crystal & space group & functional & remark & energy of mixing from ZrGeO4 and HfGeO4 in the I41/amd structure [meV/atom] \\
\hline
ordered Hf$_{0.5}$Zr$_{0.5}$GeO$_{4}$ & I$\bar{4}$m2 & HSE06 hybrid DFT & doubtful: it includes the strain energy of another functional's geometry & 0.424 \\